crystal  case  theory  remark  calculated change in the gap between the host-like VBM and CBM on doping [eV]
3C-SiC (F-43m) with P on 6.25% of the C sites (3.0×10²¹ cm⁻³)  periodic array of neutral dopants, at the undoped r2SCAN lattice, no spin-orbit coupling  r2SCAN  the same calculation in HSE06 missed its lab check  -0.211
2H-MoTe2 (P63/mmc) containing 1.6×10²¹ cm⁻³ substitutional Ta_Mo defects (12.5% of Mo sites)  bulk layered crystal, periodic array of neutral dopants, at the undoped r2SCAN+rVV10 lattice, no spin-orbit coupling  TASK on r2SCAN+rVV10 geometries  the same calculation in HSE06 missed its lab check  -0.067
F-43m phase of InAs with Al-for-In substitution at 6.25% of the In positions (doping level 1.1×10²¹ cm⁻³)  periodic array of neutral dopants, at the undoped r2SCAN+rVV10 lattice, no spin-orbit coupling  TASK on r2SCAN geometries  the same calculation in HSE06 missed its lab check  0.088
Be-doped GaN (P63mc, 2.08% of Ga sites substituted, 9.2×10²⁰ cm⁻³)  periodic array of neutral dopants, at the undoped r2SCAN lattice, no spin-orbit coupling  TASK on r2SCAN geometries  the same calculation in HSE06 missed its lab check  0.007
Sc-substituted R3m InGaZnO4 (In-site fraction 6.25%, dopant density 7.7×10²⁰ cm⁻³)  crystal with Ga and Zn in separate layers, periodic array of neutral dopants, at the undoped r2SCAN lattice, no spin-orbit coupling  r2SCAN  the same calculation in HSE06 missed its lab check  0.072
2H-MoS2 (P63/mmc) with Nb on 4.17% of the Mo sites (7.7×10²⁰ cm⁻³)  bulk layered crystal, periodic array of neutral dopants, at the undoped r2SCAN+rVV10 lattice, no spin-orbit coupling  HSE06 on r2SCAN+rVV10 geometries  this method missed its lab check  -0.108
ZnO (P63mc) with Ta on 2.08% of the Zn sites (8.8×10²⁰ cm⁻³)  periodic array of neutral dopants, at the undoped r2SCAN lattice, site symmetry 3m, no spin-orbit coupling  TASK on r2SCAN geometries  the same calculation in HSE06 missed its lab check  0.571
2H-MoS2 (P63/mmc) containing 2.3×10²¹ cm⁻³ substitutional Re_Mo defects (12.5% of Mo sites)  bulk layered crystal, periodic array of neutral dopants, at the undoped r2SCAN+rVV10 lattice, no spin-orbit coupling  HSE06 on r2SCAN+rVV10 geometries  this method missed its lab check  -0.071
Si (Fd-3m) with B on 1.85% of the Si sites (9.2×10²⁰ cm⁻³)  periodic array of neutral dopants, at the undoped r2SCAN lattice, no spin-orbit coupling  HSE06 on r2SCAN geometries  this method missed its lab check  -0.051
Si3Ge (P-4m2) with P on 1.56% of the Ge sites (1.9×10²⁰ cm⁻³)  ordered alloy, periodic array of neutral dopants, at the undoped r2SCAN lattice, no spin-orbit coupling  LAK on r2SCAN geometries  the same calculation in HSE06 missed its lab check  -0.024
Fd-3m Si_(1−x)As_x with x = 0.463% (2.3×10²⁰ substitutional As atoms per cm³)  periodic array of neutral dopants, at the undoped r2SCAN lattice, no spin-orbit coupling  LAK on r2SCAN geometries  the same calculation in HSE06 missed its lab check  -0.012
C-doped Si3Ge (P-4m2, 1.5×10²¹ cm⁻³, 4.17% of Si sites substituted)  ordered alloy, periodic array of neutral dopants, site beside 4 Si, at the undoped r2SCAN lattice, site symmetry -42m, no spin-orbit coupling  LAK on r2SCAN geometries  the same calculation in HSE06 missed its lab check; another form is close in energy, and other methods may prefer it  -0.044